Calculated properties

Task: estimate the DFT-PBEsol result for the (101) surface of TlSe-type InTlTe2 in I4/mcm (5.4 Å film) (remark: doubtful: the cells may differ in a second way, such as a distortion that only some of them made, so their differences needn't come from the stated change).
Answer: EA 3.70 eV

Task: estimate the DFT-PBEsol result for the (11-20) surface of Zn2SeTe in P3m1 (8.3 Å film).
Answer: EA 3.59 eV

Task: estimate the DFT (r2SCAN) result for the (100) surface plane of ZrOSe in P4/nmm (thickness t = 5.5 Å).
Answer: EA 3.95 eV

Task: estimate the DFT-PBEsol result for the (100) surface of BaSrZr2O6 in I-42m (8.7 Å film).
Answer: EA 2.23 eV

Q: What does DFT-PBE give for the (11-20) surface plane of Ga₂NP in R3m (thickness t = 5.3 Å)?
A: The EA is 4.53 eV.

Q: What does DFT-PBE give for the (110) surface plane of cubic aluminum nitride in F-43m (thickness t = 7.8 Å)?
A: The EA is 3.18 eV.
In experiments on AlN (wurtzite, P63mc), the electron affinity is 1.9 eV (298 K).

Q: What does DFT (r2SCAN) give for the (11-20) surface plane of B₂NP in P3m1 (thickness t = 5.8 Å)?
A: The EA is 4.32 eV.

Q: What does hybrid DFT (HSE06) give for a freestanding sheet of BiSbSeTe₂?
A: The EA is 4.42 eV.

Q: What does DFT (r2SCAN) give for the (100) surface of Ga5PAs2Sb2 in Imm2 (8.3 Å film)?
A: The EA is 3.87 eV.

Task: estimate the DFT-PBE result for the (100) surface plane of LiGaSSe in Pmn2₁ (thickness t = 3.9 Å).
Answer: EA 3.37 eV

Task: estimate the vdW-DF-C09 result for a freestanding sheet of Cu₂Bi₂Al₂S₃Cl₈ in P6₃/m (1 monolayer).
Answer: EA 4.94 eV

Task: estimate the PBE+D3(BJ) result for a freestanding sheet of In₅GaTe₂Se₄ in Cm (1 monolayer) (remark: doubtful).
Answer: EA 4.47 eV

Task: estimate the DFT-PBE result for a film, in (11-20) orientation, of In₂SbBi (~7 Å thick ({110} of the parent cubic lattice), outermost Bi replaced by P).
Answer: EA 4.37 eV

Task: estimate the PBE+D3(BJ) result for a freestanding sheet of HfSn₂Se₆ in C2/m (2-layer).
Answer: EA 5.52 eV

Q: What does PBE+D3 give for the (11-20) surface plane of lanthanum lutetium oxide in P3m1 (thickness t = 5.6 Å)?
A: The EA is 1.35 eV.

Task: estimate the vdW-DF-cx result for the (110) surface plane of Na₂HgO₂ in I4/mmm (thickness t = 4.9 Å).
Answer: EA 2.42 eV

Task: estimate the hybrid DFT (HSE06) result for the (11-20) surface plane of Ge₅Si in P3m1 (H-terminated 8.1 Å slab).
Answer: EA 3.24 eV

Task: estimate the DFT-PBEsol result for the (11-20) surface plane of In₂CTe in R3m (thickness t = 5.9 Å).
Answer: EA 4.34 eV

Task: estimate the PBE+D4 result for a sheet of InSbTe3 in R3m (1 layer) (remark: doubtful).
Answer: EA 4.50 eV

Task: estimate the DFT-PBE result for the (110) surface plane of K₃GaP₂ in C2/c (thickness t = 21.8 Å).
Answer: EA 2.35 eV

Q: What does DFT (r2SCAN) give for a (110) film of ScInN2 (about 9 Å thick ({100} on the underlying cubic axes), with Y for the outermost Sc)?
A: The EA is 3.06 eV.

Task: estimate the rev-vdW-DF2 result for a freestanding sheet of alpha-tin monoxide in P4/nmm (1 monolayer).
Answer: EA 2.57 eV
As measured, SnO (P4/nmm) has an electron affinity of 3.8 eV (printed film about 4 nm thick, UPS).

Task: estimate the DFT-PBE result for the (111) surface plane of strontium hydride in Fm-3m (thickness t = 6.8 Å).
Answer: EA 2.18 eV

Q: What does revPBE+D3 give for the (11-20) surface plane of Ga₂InAsSb₂ in P3m1 (thickness t = 8.6 Å)?
A: The EA is 3.62 eV.

Task: estimate the hybrid DFT (HSE06) result for a freestanding sheet of Sn₂SSe₃ in P-3m1 (2-layer).
Answer: EA 5.19 eV

Q: What does hybrid DFT (HSE06) give for a film, in (110) orientation, of aluminum phosphide (thickness ~8 Å, As replacing the outermost P atoms)?
A: The EA is 4.06 eV.

Task: estimate the DFT-PBEsol result for the (11-20) surface plane of Al₂AsSb in R3m (thickness t = 10.5 Å).
Answer: EA 4.57 eV

Task: estimate the rev-vdW-DF2 result for a freestanding sheet of W₂S₃Se in Cm (3-layer) (remark: doubtful).
Answer: EA 3.78 eV

Task: estimate the DFT (LDA) result for the (010) surface plane of Sn₄GeS₃Te₂ in R3m (thickness t = 4.2 Å).
Answer: EA 3.97 eV

Task: estimate the DFT-PBEsol result for the (111) surface plane of diamond cubic silicon in Fd-3m (H-terminated 9.4 Å slab).
Answer: EA 3.79 eV

Task: estimate the RPBE result for the (0001) surface plane of Zn₂Ti₃O₈ in R-3m (thickness t = 4.7 Å).
Answer: EA 3.56 eV

Task: estimate the PBE+D3(BJ) result for a freestanding sheet of WMoS₂Se₂ in Cm (3-layer) (remark: doubtful).
Answer: EA 3.50 eV